tetragonal Y2HfAl9 (P4/mmm) by r2SCAN meta-GGA → elastic constant (C11) 186 GPa, elastic constant (C12) 42.7 GPa, elastic constant (C13) 44.0 GPa, elastic constant (C33) 184 GPa, elastic constant (C44) 71.5 GPa, elastic constant (C66) 69.3 GPa
SrCoP (P4/nmm) by r2SCAN+rVV10 → elastic constant (C11) 135 GPa, elastic constant (C12) 2.4 GPa, elastic constant (C13) 21.4 GPa, elastic constant (C33) 51.8 GPa, elastic constant (C44) 16.0 GPa, elastic constant (C66) 53.4 GPa